Calculations on the reaction Ni(cyclo[C(CHCH3)CHCHCHCH])(EtCp)* → Ni(EtCp)* + cyclo[C(CHCH3)CHCHCHCH]* on Ni/Si-terminated NiSi(010) (axes b < a < c) with optB88-vdW//rev-vdW-DF2 (remark: this method puts whole depositions too far uphill; an adsorbate's ring lies on the surface, and has nearly left its metal) yield a reaction energy (each species adsorbed separately) of -1.47 eV. Calculations on Al(CH3)3* + MoF6* → Al(CH3)3F* + MoF5* on Mo(111) with r2SCAN+rVV10//rev-vdW-DF2 (remark: this method puts whole depositions too far uphill) yield a reaction energy (each species adsorbed separately) of -1.18 eV. Calculations on the reaction SiFI3* → SiI3* + F* on Si-terminated HfSi(210) (axes b < c < a) with rev-vdW-DF2 (remark: not checked against measurements; an adsorbate has partly split) yield a reaction energy (each species adsorbed separately) of -0.57 eV. Calculations on the reaction ZnEt2 → ZnEt* + Et* (dissociative adsorption) on bare monoclinic WO3(001) (1.08 nm² cell) with r2SCAN+rVV10 (remark: not checked against measurements; charge probably enters the slab's conduction band, so it's sensitive to the k-mesh and method) yield a reaction energy (from the separated reactants to the product, at the best site found) of -1.78 eV. Calculations on SiHCl2(ads) → SiHCl(ads) + Cl(ads) on the Rh(100) surface with optB88-vdW//rev-vdW-DF2 (remark: not checked against measurements) yield a reaction energy (each species adsorbed separately) of -0.80 eV. Calculations on the etch step (*N)2(*NH)Si(OCH3) + HCl(g) → (*N)2(*NH)SiCl + CH3OH(g) (HCl replacing OCH3) on β-Si3N4(0001) (NH2: 6.0 nm⁻², NH: 6.0 nm⁻²) (1.50 nm² cell) with r2SCAN+rVV10 (remark: not checked against measurements) yield a reaction energy (from the separated reactants to the separated products) of 0.09 eV, a reaction energy (from the separated reactants to the adsorbed products, before desorption) of -0.31 eV and a desorption energy of the gaseous product of 0.40 eV. Calculations on the reaction Al(CH3CH(CH2)CH3)(EtCp)* → Al(EtCp)* + CH3CH(CH2)CH3* on Al/Ru-terminated RuAl(110) with optB88-vdW//rev-vdW-DF2 (remark: this method puts whole depositions too far uphill; an adsorbate's ring lies on the surface, and has nearly left its metal) yield a reaction energy (each species adsorbed separately) of 0.03 eV. With r2SCAN+rVV10, we obtain for the reaction Si-Si + H2 → Si-H + H-Si of one molecule with one Si-Si bond in x = 1.5 composition of a-SiOₓ modeled by Si44O66 (lowest found in a search over such bonds) (remark: this method missed its lab check on reaction energies; the glass is a bond-switching model) a reaction energy (from the free gas and the empty glass, negative if favourable) of -0.79 eV. Calculations on the Pt(CH3)F5* + H* → PtF5* + CH4* step on the (111) surface of Pt with optB88-vdW//rev-vdW-DF2 (remark: this method puts whole depositions too far uphill) yield a reaction energy (each species adsorbed separately) of 0.12 eV. Calculations on the etch step (*N)(*O)2Si(NH2) + HF(g) → (*N)(*O)2SiF + NH3(g) (HF replacing NH2) on amorphous Si2N2O surface with 1.7 NH2/nm², 3.4 OH/nm² and 3.4 NH/nm² (at the Si that starts bonded to O at 1.63, O at 1.64, N at 1.71 and N at 1.72 Å, whose 1.71 Å bond breaks, 1.18 nm² cell) with rev-vdW-DF2//r2SCAN+rVV10 (remark: not checked against measurements; its edge-sharing tetrahedra may be unusually reactive; one patch of a glass that a learned potential made; one site of one small amorphous model; the surface is metastable, as it has a lower form) yield a reaction energy (from the separated reactants to the separated products) of -0.83 eV, a reaction energy (from the separated reactants to the adsorbed products, before desorption) of -1.35 eV and a desorption energy of the gaseous product of 0.52 eV. With RPBE//rev-vdW-DF2, we obtain for the reaction Si3H8* → SiH3SiHSiH3* + H* on Si-terminated C54-TiSi2(111) precovered with 3.7 N(CH3)2 per nm² (1.36 nm² cell) (remark: not checked against measurements; an adsorbed state may be short-lived; it may split as it lands; the surface itself rearranges; the layer rearranges into a higher form than its reference, and a lower one may exist) a reaction energy (each species adsorbed separately) of 1.16 eV. With rev-vdW-DF2//r2SCAN+rVV10, we obtain for the reaction OH* + H* → H2O(g) (recombinative desorption) at two neighbouring top atoms (In-OH and In-H) on H-passivated InN(0001), except at the reaction site (H on three top atoms in four, 1.30 nm² cell) (remark: not checked against measurements; the surface rearranged as it relaxed) a reaction energy (to the separated products) of 1.00 eV. Calculations on the reaction Al(N(CH3)2)* → Al* + N(CH3)2* on Al-terminated D023-ZrAl3(110) with rev-vdW-DF2 (remark: this method puts whole depositions too far uphill) yield a reaction energy (each species adsorbed separately) of -0.59 eV. Calculations on the reaction Al(N(CH3)2)Cl2* → AlCl2* + N(CH3)2* on Al/Cu-terminated θ-CuAl2(101) with optB88-vdW//rev-vdW-DF2 (remark: this method puts whole depositions too far uphill) yield a reaction energy (each species adsorbed separately) of 0.52 eV. With r2SCAN on r2SCAN+rVV10 geometries, we obtain for the reaction Zn-O + CH3OH → Zn-OCH3 + H-O of one molecule with one Zn-O bond in amorphous InGaZnO4 (mean over 3 typical bonds) (remark: the same calculation in r2SCAN+rVV10 missed its lab check on reaction energies; a learned potential made the glass; the search is unsure in glasses with a metal; many such bonds gave no path; at some sites the attacked bond doesn't fully break; at some sites it includes a lasting rearrangement of the glass) a reaction energy (from the free gas and the empty glass, negative if favourable) of 2.75 eV. Calculations on CH2CO(ads) → CH2C(ads) + O(ads) on the Ir(100) surface with RPBE//rev-vdW-DF2 (remark: not checked against measurements) yield a reaction energy (each species adsorbed separately) of 0.14 eV.